compound  symmetry  case  functional  remark  result
ZrSi2  Cmcm  B trapped at a vacancy of Zr, B next to 3 Si and 1 Zr, host Si displaced off the lattice sites, including the vacancy's formation, B taken from B2H6 with release of H2, removed Zr referred to the pure element  RPBE on rescaled r²SCAN geometries  not checked against measurements  energy of solution ΔE$_{sol}$ (ZPE not included) 4.39 eV; solution energy E$_{sol}$ with r²SCAN ZPE 4.05 eV
CNTi$_2$  No. 141  $\mathrm{Os_{N}}$, an ordered alloy  RPBE on r²SCAN geometries  not checked against measurements  dissolution energy of Os with bulk Os and N$_2$ as reference states 8.47 eV
MoC  P-6m2  Ge on C's site  PBEsol on r²SCAN geometries  not checked against measurements  dissolution energy of Ge with bulk Ge and diamond as reference states 3.77 eV
amorphous Zn$_2$SiO$_4$ with one added Co atom  -  charge 0, mean over cells' lowest sites  PBEsol on r²SCAN geometries  not checked against measurements; a learned potential made the glass; charge or spin leaves the guest in some cells  insertion energy relative to bulk Co 1.75 eV; solution energy with a gas-phase Co atom as reference -4.07 eV
amorphous TeO$_2$ with one added Mo atom  -  charge +6, Fermi level at mid-gap, mean over cells' lowest sites  PBEsol on r²SCAN geometries  not checked against measurements; a learned potential made the glass  insertion energy relative to bulk Mo -0.58 eV; solution energy with a gas-phase Mo atom as reference -7.70 eV
Ni2Al3  P-3m1  Ca on Ni's site  optB86b-vdW on r²SCAN geometries  not checked against measurements  Ca impurity formation energy, referenced to bulk Ca and bulk Ni 4.42 eV
TaSi2  P6222  interstitial Be  optB86b-vdW on r²SCAN geometries  not checked against measurements  heat of solution of Be from bulk beryllium 1.69 eV
Ru2Al3  I4/mmm  Zr on Al's site, the lowest of the inequivalent sites  optB86b-vdW on r²SCAN geometries  not checked against measurements  Zr impurity formation energy, referenced to bulk Zr and bulk Al -0.16 eV
Ni$_3$Si (nickel silicide)  No. 221  $\mathrm{Ti_{Si}}$  RPBE on r²SCAN geometries  not checked against measurements  Ti impurity formation energy, referenced to bulk Ti and bulk Si 0.09 eV
Ta$_5$N$_6$ (tantalum nitride)  No. 193  $\mathrm{Ga_{Ta}}$, the lowest of the inequivalent sites  r2SCAN  not checked against measurements; the ideal crystal is unstable in this method  Ga impurity formation energy, referenced to bulk Ga and bulk Ta 1.84 eV
Ta$_4$N$_5$ (tantalum nitride)  No. 87  $\mathrm{Na_{Ta}}$  optB86b-vdW on r²SCAN geometries  not checked against measurements  Na impurity formation energy, referenced to bulk Na and bulk Ta 2.01 eV
amorphous Si$_3$N$_4$ with one added Ag atom  -  charge +1, Fermi level at mid-gap, mean over cells' lowest sites  r²SCAN+rVV10 on r²SCAN geometries  not checked against measurements; a learned potential made the glass; the guest binds to a flaw of the glass in some cells  insertion energy relative to bulk Ag 1.44 eV; solution energy with a gas-phase Ag atom as reference -1.73 eV
Os-Al compound OsAl  No. 221  $\mathrm{Mo_{Os}}$, rich limits set by the pure elements or spontaneous vacancies, ignoring other compounds  optB86b-vdW on r²SCAN geometries  not checked against measurements  solution energy of Mo under Os-rich conditions, relative to bulk Mo 0.81 eV; solution energy of Mo under Al-rich conditions, relative to bulk Mo 0.08 eV
WSi$_2$ (tungsten silicide)  No. 139  Cl bound to the Si vacancy, Cl next to 5 W and 5 Si, including the vacancy's formation, Cl taken from Cl2 gas, removed Si referred to the pure element  r2SCAN  not checked against measurements; vacancy energies converge slowly with the cell's size in this crystal  energy of solution ΔE$_{sol}$ (ZPE not included) 4.14 eV; dissolution energy including zero-point vibrational energy 4.17 eV
one additional Ir atom in a densified amorphous SiO$_2$ network  -  charge -1, Fermi level at mid-gap, mean over cells' lowest sites  r²SCAN+rVV10 on r²SCAN geometries  not checked against measurements; the glass is a bond-switching model  insertion energy relative to bulk Ir 5.59 eV; solution energy with a gas-phase Ir atom as reference -1.99 eV
amorphous Y$_2$O$_3$ with one added Ni atom  -  charge +3, Fermi level at mid-gap, mean over cells' lowest sites  HSE06 on r²SCAN geometries  not checked against measurements; a learned potential made the glass; the glass settled further in some cells  solution energy with a gas-phase Ni atom as reference -1.16 eV
WC (tungsten carbide)  No. 187  $\mathrm{Sc_{W}}$, rich limits set by the pure elements or spontaneous vacancies, ignoring other compounds  PBEsol on r²SCAN geometries  not checked against measurements; may not be converged with the cell's size  solution energy of Sc under W-rich conditions, relative to bulk Sc 1.78 eV; solution energy of Sc under C-rich conditions, relative to bulk Sc 1.29 eV
Sc-Al compound ScAl  No. 221  $\mathrm{Sn_{Sc}}$, rich limits set by the pure elements or spontaneous vacancies, ignoring other compounds  PBEsol on r²SCAN geometries  not checked against measurements; may not be converged with the cell's size  solution energy of Sn under Sc-rich conditions, relative to bulk Sn 1.40 eV; solution energy of Sn under Al-rich conditions, relative to bulk Sn 0.47 eV
Ag  No. 225  $\mathrm{N_{i}}$, most stable site, N next to 6 Ag, N taken from N2 gas  r²SCAN+rVV10 on rescaled r²SCAN geometries  the same calculation in r2SCAN missed its lab check on heats of solution  energy of solution ΔE$_{sol}$ (ZPE not included) 3.06 eV; solution energy E$_{sol}$ with r²SCAN ZPE 3.05 eV
TiSi (titanium silicide)  No. 62  P bound to the Ti vacancy, P next to 2 Si and 6 Ti, one Si atom moved from its own site to a site of Ti, including the vacancy's formation, P taken from P2 gas, removed Ti referred to the pure element  RPBE on rescaled r²SCAN geometries  not checked against measurements  energy of solution ΔE$_{sol}$ (ZPE not included) 2.61 eV; solution energy E$_{sol}$ with r²SCAN ZPE 2.65 eV
Pd$_2$Si (palladium silicide)  No. 189  $\mathrm{Bi_{Si}}$, the lowest of the inequivalent sites  RPBE on r²SCAN geometries  not checked against measurements  Bi impurity formation energy, referenced to bulk Bi and bulk Si 1.63 eV
Au  Fm-3m  B trapped at a vacancy, B next to 5 Au, including the vacancy's formation, B taken from α-rhombohedral B  RPBE on rescaled r²SCAN geometries  not checked against measurements  energy of solution ΔE$_{sol}$ (ZPE not included) 1.92 eV
amorphous Sc$_2$O$_3$ with one added Mo atom  -  charge +3, Fermi level at mid-gap, mean over cells' lowest sites  r2SCAN  not checked against measurements; a learned potential made the glass  insertion energy relative to bulk Mo -0.50 eV; solution energy with a gas-phase Mo atom as reference -6.12 eV
Ti$_2$N (titanium nitride)  No. 136  $\mathrm{Bi_{N}}$, rich limits set by the pure elements or spontaneous vacancies, ignoring other compounds  optB86b-vdW on r²SCAN geometries  not checked against measurements  solution energy of Bi under Ti-rich conditions, relative to bulk Bi 6.57 eV; solution energy of Bi under N-rich conditions, relative to bulk Bi 10.92 eV
IrSi  Pnma  Zr on Si's site  PBEsol on r²SCAN geometries  not checked against measurements  Zr impurity formation energy, referenced to bulk Zr and bulk Si 1.08 eV
Ta2C  P-3m1  Ga on Ta's site, rich limits set by the pure elements or spontaneous vacancies, ignoring other compounds  RPBE on r²SCAN geometries  not checked against measurements  solution energy of Ga under Ta-rich conditions, relative to bulk Ga 2.69 eV; solution energy of Ga under C-rich conditions, relative to bulk Ga 1.70 eV
TiB2  P6/mmm  Fe on Ti's site  r2SCAN  not checked against measurements; may not be converged with the cell's size  Fe impurity formation energy, referenced to bulk Fe and bulk Ti 3.74 eV
MoN (molybdenum nitride)  No. 62  F bound to the Mo vacancy, F next to 2 Mo and 3 N, host N displaced off the lattice sites, including the vacancy's formation, F taken from F2 gas, removed Mo referred to the pure element  PBEsol on rescaled r²SCAN geometries  not checked against measurements; the defect's cell may have distorted, which slightly raises its energy  energy of solution ΔE$_{sol}$ (ZPE not included) 1.18 eV; solution energy E$_{sol}$ with r²SCAN ZPE 1.22 eV
AuAl2  Fm-3m  K on Au's site  r2SCAN  not checked against measurements  K impurity formation energy, referenced to bulk K and bulk Au 5.50 eV
TaN (tantalum nitride)  No. 187  $\mathrm{Sn_{Ta}}$, rich limits set by the pure elements or spontaneous vacancies, ignoring other compounds  r2SCAN  not checked against measurements  solution energy of Sn under Ta-rich conditions, relative to bulk Sn 5.38 eV; solution energy of Sn under N-rich conditions, relative to bulk Sn 2.73 eV
amorphous Ti$_{37}$Al$_{27}$C$_{36}$ with one added Re atom  -  relaxed from the largest voids, mean over sites  r2SCAN  not checked against measurements; a learned potential made the glass; an estimate, as the glass settled further at some sites  insertion energy relative to bulk Re 0.13 eV
W2C  P-31m  In on C's site, the lowest of the inequivalent sites  r2SCAN  not checked against measurements  dissolution energy of In with bulk In and diamond as reference states 7.39 eV